{"formula": "HfTi2V3N6", "sg": "C2/m", "case": "+2% uniaxial strain along [001], other dimensions held", "xc": "GFN1-xTB (tight binding)", "remark": "doubtful: it relaxed to a cell whose proportions differ from the given one's by over 8%", "energy relative to the unstrained cell [meV/atom]": 3.855, "uniaxial stress, positive in tension [GPa]": 6.259}
{"formula": "Bi3Sb5", "sg": "R3m", "case": "+2.25% shear strain between [0001] and [11-20]", "xc": "PET-OMat-S+D3(BJ) (machine-learned potential)", "energy relative to the unstrained cell [meV/atom]": 1.314, "shear stress [GPa]": 0.562}
{"formula": "WMo3Te8", "sg": "Pmm2", "case": "-1.6% biaxial strain in the (010) plane", "xc": "rev-vdW-DF2", "remark": "doubtful", "energy relative to the unstrained cell [meV/atom]": 6.524}
{"formula": "GeSc2TiO6", "sg": "R3", "case": "+2% biaxial strain in the (0001) plane, other dimensions held", "xc": "PET-OMAD-S+D3(BJ) (machine-learned potential)", "energy relative to the unstrained cell [meV/atom]": 11.73, "mean in-plane stress, positive in tension [GPa]": 7.884}
{"formula": "GeSi2N4", "sg": "Imma", "case": "+3.38% shear strain between [010] and [001]", "xc": "WC", "energy relative to the unstrained cell [meV/atom]": 9.015, "shear stress [GPa]": 9.584}
{"formula": "hexagonal La2O2S", "case": "+1.5% biaxial strain in the (0001) plane", "xc": "MACE-MPA-0 (machine-learned potential)", "energy relative to the unstrained cell [meV/atom]": 4.250, "mean in-plane stress, positive in tension [GPa]": 2.200}
{"formula": "Ge5C3", "sg": "P-43m", "case": "+2% uniaxial strain along [001], other dimensions held", "xc": "PET-OMat-S (machine-learned potential)", "energy relative to the unstrained cell [meV/atom]": 4.048, "uniaxial stress, positive in tension [GPa]": 4.306}
{"formula": "ZnSiO3", "sg": "Cm", "case": "-1% uniaxial strain along [001]", "xc": "PBEsol", "energy relative to the unstrained cell [meV/atom]": 0.276, "uniaxial stress, positive in tension [GPa]": -0.808}